First-principles data

We ran r2SCAN on Ru self-diffusion along the Σ7 (21-30)[0001] symmetric tilt grain boundary in hcp Ru (remark: this method missed its lab check; may depend on the cell's width) and found that its migration barrier of the Ru self-interstitial (along [4-510]) is 2.84 eV.